We ran HSE06 on r²SCAN geometries on crystalline Si3Ge (P-4m2) with 7.5×10²⁰ cm⁻³ of C impurities at 6.25% Ge-site occupancy (ordered alloy, periodic array of neutral dopants, at the undoped r2SCAN lattice, no spin-orbit coupling) (remark: not checked against measurements) and found that its energy of the conduction valley at 0.33 of the way from Γ to Z relative to the band edge (undoped host) is 0.179 eV and its change on doping in the energy of the conduction valley at 0.33 of the way from Γ to Z relative to the band edge is -0.033 eV. We ran TASK on r²SCAN geometries on Si3Ge (space group P-4m2) with 4.17% of the Si atoms replaced by Bi (1.5×10²¹ cm⁻³) (ordered alloy, periodic array of neutral dopants, site beside 2 Si and 2 Ge, at the undoped r2SCAN lattice, site symmetry mm2, no spin-orbit coupling) (remark: not checked against measurements; another form is close in energy, and other methods may prefer it) and found that its energy of the conduction valley at 0.33 of the way from Γ to Z relative to the band edge (undoped host) is 0.254 eV and its change on doping in the energy of the conduction valley at 0.33 of the way from Γ to Z relative to the band edge is -0.109 eV. We ran TASK on r²SCAN geometries on crystalline Si3Ge (P-4m2) with 7.5×10²⁰ cm⁻³ of N impurities at 6.25% Ge-site occupancy (ordered alloy, periodic array of neutral dopants, at the undoped r2SCAN lattice, site symmetry m, no spin-orbit coupling) (remark: not checked against measurements; another form is close in energy, and other methods may prefer it) and found that its energy of the conduction valley at 0.33 of the way from Γ to Z relative to the band edge (undoped host) is 0.254 eV and its change on doping in the energy of the conduction valley at 0.33 of the way from Γ to Z relative to the band edge is -0.063 eV. When Si3Ge (space group P-4m2) with 12.5% of the Ge atoms replaced by Ga (1.5×10²¹ cm⁻³) (ordered alloy, periodic array of neutral dopants, at the undoped r2SCAN lattice, no spin-orbit coupling) is calculated with HSE06 on r²SCAN geometries (remark: not checked against measurements), the energy of the conduction valley at 0.33 of the way from Γ to Z relative to the band edge (undoped host) is 0.180 eV and the change on doping in the energy of the conduction valley at 0.33 of the way from Γ to Z relative to the band edge is -0.026 eV. We ran LAK on r²SCAN geometries on Si3Ge (space group P-4m2) with 4.17% of the Si atoms replaced by N (1.5×10²¹ cm⁻³) (ordered alloy, periodic array of neutral dopants, site beside 4 Si, at the undoped r2SCAN lattice, site symmetry m, no spin-orbit coupling) (remark: not checked against measurements; another form is close in energy, and other methods may prefer it) and found that its energy of the conduction valley at 0.33 of the way from Γ to Z relative to the band edge (undoped host) is 0.156 eV and its change on doping in the energy of the conduction valley at 0.33 of the way from Γ to Z relative to the band edge is -0.033 eV. We ran LAK on r²SCAN geometries on Si3Ge (P-4m2) with C on 2.08% of the Si sites (7.5×10²⁰ cm⁻³) (ordered alloy, periodic array of neutral dopants, site beside 4 Si, at the undoped r2SCAN lattice, site symmetry -42m, no spin-orbit coupling) (remark: not checked against measurements; another form is close in energy, and other methods may prefer it) and found that its energy of the conduction valley at 0.33 of the way from Γ to Z relative to the band edge (undoped host) is 0.156 eV and its change on doping in the energy of the conduction valley at 0.33 of the way from Γ to Z relative to the band edge is 0.025 eV. We ran LAK on r²SCAN geometries on Si3Ge (P-4m2) with C on 2.08% of the Ge sites (2.5×10²⁰ cm⁻³) (ordered alloy, periodic array of neutral dopants, at the undoped r2SCAN lattice, no spin-orbit coupling) (remark: not checked against measurements) and found that its energy of the conduction valley at 0.33 of the way from Γ to Z relative to the band edge (undoped host) is 0.156 eV and its change on doping in the energy of the conduction valley at 0.33 of the way from Γ to Z relative to the band edge is -0.016 eV. We ran LAK on r²SCAN geometries on Si3Ge (P-4m2) with Bi on 2.08% of the Ge sites (2.5×10²⁰ cm⁻³) (ordered alloy, periodic array of neutral dopants, at the undoped r2SCAN lattice, no spin-orbit coupling) (remark: not checked against measurements) and found that its energy of the conduction valley at 0.33 of the way from Γ to Z relative to the band edge (undoped host) is 0.156 eV and its change on doping in the energy of the conduction valley at 0.33 of the way from Γ to Z relative to the band edge is 0.061 eV. We ran r²SCAN on Si3Ge (space group P-4m2) with 12.5% of the Ge atoms replaced by As (1.5×10²¹ cm⁻³) (ordered alloy, periodic array of neutral dopants, at the undoped r2SCAN lattice, no spin-orbit coupling) (remark: not checked against measurements) and found that its energy of the conduction valley at 0.33 of the way from Γ to Z relative to the band edge (undoped host) is 0.189 eV and its change on doping in the energy of the conduction valley at 0.33 of the way from Γ to Z relative to the band edge is 0.094 eV. When heavily P-doped Si3Ge (P-4m2, doping level 1.5×10²¹ cm⁻³, 12.5% of Ge replaced) (ordered alloy, periodic array of neutral dopants, at the undoped r2SCAN lattice, no spin-orbit coupling) is calculated with TASK on r²SCAN geometries (remark: not checked against measurements), the energy of the conduction valley at 0.33 of the way from Γ to Z relative to the band edge (undoped host) is 0.254 eV and the change on doping in the energy of the conduction valley at 0.33 of the way from Γ to Z relative to the band edge is 0.048 eV. We ran TASK on r²SCAN geometries on Si3Ge (space group P-4m2) with 4.17% of the Si atoms replaced by Al (1.5×10²¹ cm⁻³) (ordered alloy, periodic array of neutral dopants, site beside 2 Si and 2 Ge, at the undoped r2SCAN lattice, site symmetry mm2, no spin-orbit coupling) (remark: not checked against measurements; another form is close in energy, and other methods may prefer it) and found that its energy of the conduction valley at 0.33 of the way from Γ to Z relative to the band edge (undoped host) is 0.254 eV and its change on doping in the energy of the conduction valley at 0.33 of the way from Γ to Z relative to the band edge is 0.007 eV. We ran r²SCAN on Si3Ge (space group P-4m2) with 4.17% of the Si atoms replaced by Sn (1.5×10²¹ cm⁻³) (ordered alloy, periodic array of neutral dopants, site beside 2 Si and 2 Ge, at the undoped r2SCAN lattice, site symmetry mm2, no spin-orbit coupling) (remark: not checked against measurements; another form is close in energy, and other methods may prefer it) and found that its energy of the conduction valley at 0.33 of the way from Γ to Z relative to the band edge (undoped host) is 0.189 eV and its change on doping in the energy of the conduction valley at 0.33 of the way from Γ to Z relative to the band edge is 0.005 eV. We ran TASK on r²SCAN geometries on Si3Ge (space group P-4m2) with 4.17% of the Si atoms replaced by C (1.5×10²¹ cm⁻³) (ordered alloy, periodic array of neutral dopants, site beside 4 Si, at the undoped r2SCAN lattice, site symmetry -42m, no spin-orbit coupling) (remark: not checked against measurements; another form is close in energy, and other methods may prefer it) and found that its energy of the conduction valley at 0.33 of the way from Γ to Z relative to the band edge (undoped host) is 0.254 eV and its change on doping in the energy of the conduction valley at 0.33 of the way from Γ to Z relative to the band edge is 0.073 eV.